We ran r2SCAN+U on Ca2CoTaO6 (space group P21/m) and found that its Pugh's ductility index (B/G) is 1.91, its longitudinal wave velocity is 7.00 km s⁻¹, its shear wave velocity is 3.89 km s⁻¹, its average sound speed v_avg is 4.34 km s⁻¹, its Debye temperature TD is 570 K and its minimum lattice thermal conductivity is 1.6 W m⁻¹ K⁻¹. We ran r2SCAN on Rb2ThMo3O12 (space group C2/c) and found that its Pugh's ductility index (B/G) is 1.81, its longitudinal wave velocity is 3.48 km s⁻¹, its shear wave velocity is 1.96 km s⁻¹, its average sound speed v_avg is 2.18 km s⁻¹, its Debye temperature TD is 255 K and its minimum lattice thermal conductivity is 0.63 W m⁻¹ K⁻¹. We ran r2SCAN on Y2AgGa8 (space group P4/mmm) (remark: metallic, and in good metals electrons carry most of the heat) and found that its Pugh's ductility index (B/G) is 2.19, its longitudinal wave velocity is 4.21 km s⁻¹, its shear wave velocity is 2.25 km s⁻¹, its average sound speed v_avg is 2.51 km s⁻¹, its Debye temperature TD is 279 K and its minimum lattice thermal conductivity is 0.67 W m⁻¹ K⁻¹. When Sr2MnHfS5 (space group Cmc21) is calculated with r2SCAN, the Pugh's ductility index (B/G) is 1.67, the longitudinal wave velocity is 4.17 km s⁻¹, the shear wave velocity is 2.41 km s⁻¹, the average sound speed v_avg is 2.67 km s⁻¹, the Debye temperature TD is 279 K and the minimum lattice thermal conductivity is 0.61 W m⁻¹ K⁻¹. We ran r2SCAN on V8Mn (space group I4/mmm) (remark: metallic, and in good metals electrons carry most of the heat) and found that its Pugh's ductility index (B/G) is 5.04, its longitudinal wave velocity is 5.22 km s⁻¹, its shear wave velocity is 2.07 km s⁻¹, its average sound speed v_avg is 2.35 km s⁻¹, its Debye temperature TD is 298 K and its minimum lattice thermal conductivity is 0.95 W m⁻¹ K⁻¹. We ran r2SCAN+rVV10 on TiTa2S6 (space group C2/m) (remark: metallic, and in good metals electrons carry most of the heat) and found that its Pugh's ductility index (B/G) is 1.75, its longitudinal wave velocity is 3.80 km s⁻¹, its shear wave velocity is 2.17 km s⁻¹, its average sound speed v_avg is 2.41 km s⁻¹, its Debye temperature TD is 265 K and its minimum lattice thermal conductivity is 0.62 W m⁻¹ K⁻¹. When KLi2PS4 (space group I-42m) is calculated with r2SCAN, the Pugh's ductility index (B/G) is 1.73, the longitudinal wave velocity is 5.21 km s⁻¹, the shear wave velocity is 2.98 km s⁻¹, the average sound speed v_avg is 3.31 km s⁻¹, the Debye temperature TD is 355 K and the minimum lattice thermal conductivity is 0.81 W m⁻¹ K⁻¹. When ZrCoRuGa (space group F-43m) is calculated with r2SCAN, the Pugh's ductility index (B/G) is 1.76, the longitudinal wave velocity is 5.65 km s⁻¹, the shear wave velocity is 3.21 km s⁻¹, the average sound speed v_avg is 3.57 km s⁻¹, the Debye temperature TD is 436 K and the minimum lattice thermal conductivity is 1.1 W m⁻¹ K⁻¹. When MgPdPt2O6 (space group Cmmm) is calculated with r2SCAN, the Pugh's ductility index (B/G) is 2.86, the longitudinal wave velocity is 5.75 km s⁻¹, the shear wave velocity is 2.81 km s⁻¹, the average sound speed v_avg is 3.16 km s⁻¹, the Debye temperature TD is 421 K and the minimum lattice thermal conductivity is 1.3 W m⁻¹ K⁻¹. We ran r2SCAN+U+rVV10 on vanadium(IV) fluoride (space group P21/c) and found that its Pugh's ductility index (B/G) is 1.21, its longitudinal wave velocity is 4.18 km s⁻¹, its shear wave velocity is 2.62 km s⁻¹, its average sound speed v_avg is 2.89 km s⁻¹, its Debye temperature TD is 375 K and its minimum lattice thermal conductivity is 1.0 W m⁻¹ K⁻¹. When Hf2PdPt3 (space group P4mm) is calculated with r2SCAN (remark: metallic, and in good metals electrons carry most of the heat), the Pugh's ductility index (B/G) is 3.78, the longitudinal wave velocity is 3.97 km s⁻¹, the shear wave velocity is 1.76 km s⁻¹, the average sound speed v_avg is 1.98 km s⁻¹, the Debye temperature TD is 229 K and the minimum lattice thermal conductivity is 0.63 W m⁻¹ K⁻¹. When Hf2PdCu3Al2 (space group P3m1) is calculated with r2SCAN (remark: metallic, and in good metals electrons carry most of the heat), the Pugh's ductility index (B/G) is 1.94, the longitudinal wave velocity is 5.16 km s⁻¹, the shear wave velocity is 2.85 km s⁻¹, the average sound speed v_avg is 3.18 km s⁻¹, the Debye temperature TD is 380 K and the minimum lattice thermal conductivity is 0.97 W m⁻¹ K⁻¹. We ran r2SCAN+rVV10 on Mg2Al2Se4S (space group P-3m1) and found that its Pugh's ductility index (B/G) is 1.81, its longitudinal wave velocity is 4.38 km s⁻¹, its shear wave velocity is 2.47 km s⁻¹, its average sound speed v_avg is 2.75 km s⁻¹, its Debye temperature TD is 290 K and its minimum lattice thermal conductivity is 0.65 W m⁻¹ K⁻¹. We ran r2SCAN on NiPdZn6 (space group P4/mmm) (remark: metallic, and in good metals electrons carry most of the heat) and found that its Pugh's ductility index (B/G) is 3.20, its longitudinal wave velocity is 4.64 km s⁻¹, its shear wave velocity is 2.18 km s⁻¹, its average sound speed v_avg is 2.45 km s⁻¹, its Debye temperature TD is 309 K and its minimum lattice thermal conductivity is 0.90 W m⁻¹ K⁻¹. We ran r2SCAN on Ti3Nb3Pt2 (space group R32) (remark: metallic, and in good metals electrons carry most of the heat) and found that its Pugh's ductility index (B/G) is 2.02, its longitudinal wave velocity is 5.67 km s⁻¹, its shear wave velocity is 3.09 km s⁻¹, its average sound speed v_avg is 3.45 km s⁻¹, its Debye temperature TD is 403 K and its minimum lattice thermal conductivity is 1.0 W m⁻¹ K⁻¹. When Sr3LaAs3 (space group P213) is calculated with r2SCAN+rVV10, the Pugh's ductility index (B/G) is 1.60, the longitudinal wave velocity is 4.06 km s⁻¹, the shear wave velocity is 2.37 km s⁻¹, the average sound speed v_avg is 2.63 km s⁻¹, the Debye temperature TD is 253 K and the minimum lattice thermal conductivity is 0.51 W m⁻¹ K⁻¹. When SrCa2Mg2In2 (space group R-3m) is calculated with r2SCAN (remark: metallic, and in good metals electrons carry most of the heat), the Pugh's ductility index (B/G) is 1.19, the longitudinal wave velocity is 4.27 km s⁻¹, the shear wave velocity is 2.69 km s⁻¹, the average sound speed v_avg is 2.96 km s⁻¹, the Debye temperature TD is 280 K and the minimum lattice thermal conductivity is 0.54 W m⁻¹ K⁻¹. We ran r2SCAN+rVV10 on C3H12Li2N6O7S (space group C2/c) and found that its Pugh's ductility index (B/G) is 2.79, its longitudinal wave velocity is 4.92 km s⁻¹, its shear wave velocity is 2.42 km s⁻¹, its average sound speed v_avg is 2.72 km s⁻¹, its Debye temperature TD is 390 K and its minimum lattice thermal conductivity is 1.3 W m⁻¹ K⁻¹. When SrLaAuSi3 (space group Fmmm) is calculated with r2SCAN (remark: metallic, and in good metals electrons carry most of the heat), the Pugh's ductility index (B/G) is 1.48, the longitudinal wave velocity is 5.06 km s⁻¹, the shear wave velocity is 3.02 km s⁻¹, the average sound speed v_avg is 3.34 km s⁻¹, the Debye temperature TD is 351 K and the minimum lattice thermal conductivity is 0.77 W m⁻¹ K⁻¹. When SnGe2As4 (space group P-42m) is calculated with r2SCAN+rVV10, the Pugh's ductility index (B/G) is 1.74, the longitudinal wave velocity is 4.15 km s⁻¹, the shear wave velocity is 2.37 km s⁻¹, the average sound speed v_avg is 2.63 km s⁻¹, the Debye temperature TD is 269 K and the minimum lattice thermal conductivity is 0.58 W m⁻¹ K⁻¹. When Li4BaCu3F12 (space group Im-3) is calculated with r2SCAN, the Pugh's ductility index (B/G) is 1.71, the longitudinal wave velocity is 5.23 km s⁻¹, the shear wave velocity is 3.00 km s⁻¹, the average sound speed v_avg is 3.33 km s⁻¹, the Debye temperature TD is 451 K and the minimum lattice thermal conductivity is 1.3 W m⁻¹ K⁻¹. When VMo3P2 (space group Immm) is calculated with r2SCAN (remark: metallic, and in good metals electrons carry most of the heat), the Pugh's ductility index (B/G) is 1.98, the longitudinal wave velocity is 7.15 km s⁻¹, the shear wave velocity is 3.93 km s⁻¹, the average sound speed v_avg is 4.38 km s⁻¹, the Debye temperature TD is 545 K and the minimum lattice thermal conductivity is 1.5 W m⁻¹ K⁻¹. When HfPd5P (space group P4/mmm) is calculated with r2SCAN (remark: metallic, and in good metals electrons carry most of the heat), the Pugh's ductility index (B/G) is 3.27, the longitudinal wave velocity is 4.79 km s⁻¹, the shear wave velocity is 2.23 km s⁻¹, the average sound speed v_avg is 2.52 km s⁻¹, the Debye temperature TD is 300 K and the minimum lattice thermal conductivity is 0.83 W m⁻¹ K⁻¹. When SrZrBi2 (space group R-3m) is calculated with r2SCAN+rVV10 (remark: metallic, and in good metals electrons carry most of the heat), the Pugh's ductility index (B/G) is 1.78, the longitudinal wave velocity is 3.42 km s⁻¹, the shear wave velocity is 1.94 km s⁻¹, the average sound speed v_avg is 2.15 km s⁻¹, the Debye temperature TD is 203 K and the minimum lattice thermal conductivity is 0.41 W m⁻¹ K⁻¹. When 1T-platinum disulphide is calculated with r2SCAN+rVV10, the Pugh's ductility index (B/G) is 1.42, the longitudinal wave velocity is 3.56 km s⁻¹, the shear wave velocity is 2.15 km s⁻¹, the average sound speed v_avg is 2.37 km s⁻¹, the Debye temperature TD is 266 K and the minimum lattice thermal conductivity is 0.62 W m⁻¹ K⁻¹. We ran r2SCAN on Y2Pt2Bi (space group P4/mbm) (remark: metallic, and in good metals electrons carry most of the heat) and found that its Pugh's ductility index (B/G) is 2.87, its longitudinal wave velocity is 3.61 km s⁻¹, its shear wave velocity is 1.76 km s⁻¹, its average sound speed v_avg is 1.98 km s⁻¹, its Debye temperature TD is 208 K and its minimum lattice thermal conductivity is 0.49 W m⁻¹ K⁻¹. When Sr2LaWO6 (space group P-1) is calculated with r2SCAN+U, the Pugh's ductility index (B/G) is 2.52, the longitudinal wave velocity is 5.49 km s⁻¹, the shear wave velocity is 2.80 km s⁻¹, the average sound speed v_avg is 3.14 km s⁻¹, the Debye temperature TD is 378 K and the minimum lattice thermal conductivity is 1.0 W m⁻¹ K⁻¹. When Sr2CaSn2 (space group P4/mbm) is calculated with r2SCAN (remark: metallic, and in good metals electrons carry most of the heat), the Pugh's ductility index (B/G) is 1.34, the longitudinal wave velocity is 3.98 km s⁻¹, the shear wave velocity is 2.43 km s⁻¹, the average sound speed v_avg is 2.69 km s⁻¹, the Debye temperature TD is 244 K and the minimum lattice thermal conductivity is 0.46 W m⁻¹ K⁻¹. We ran r2SCAN on Ba2RhPtIn4 (space group Amm2) (remark: metallic, and in good metals electrons carry most of the heat) and found that its Pugh's ductility index (B/G) is 1.95, its longitudinal wave velocity is 3.18 km s⁻¹, its shear wave velocity is 1.75 km s⁻¹, its average sound speed v_avg is 1.95 km s⁻¹, its Debye temperature TD is 195 K and its minimum lattice thermal conductivity is 0.42 W m⁻¹ K⁻¹. When CuMgPt2O6 (space group Cmmm) is calculated with r2SCAN, the Pugh's ductility index (B/G) is 3.29, the longitudinal wave velocity is 5.73 km s⁻¹, the shear wave velocity is 2.66 km s⁻¹, the average sound speed v_avg is 3.00 km s⁻¹, the Debye temperature TD is 404 K and the minimum lattice thermal conductivity is 1.3 W m⁻¹ K⁻¹. When beta-nickel diarsenate (space group C2/m) is calculated with r2SCAN+U, the Pugh's ductility index (B/G) is 2.43, the longitudinal wave velocity is 6.48 km s⁻¹, the shear wave velocity is 3.34 km s⁻¹, the average sound speed v_avg is 3.74 km s⁻¹, the Debye temperature TD is 492 K and the minimum lattice thermal conductivity is 1.4 W m⁻¹ K⁻¹. When BiAuS2 (space group Cm) is calculated with r2SCAN+rVV10, the Pugh's ductility index (B/G) is 2.37, the longitudinal wave velocity is 2.39 km s⁻¹, the shear wave velocity is 1.24 km s⁻¹, the average sound speed v_avg is 1.39 km s⁻¹, the Debye temperature TD is 143 K and the minimum lattice thermal conductivity is 0.32 W m⁻¹ K⁻¹.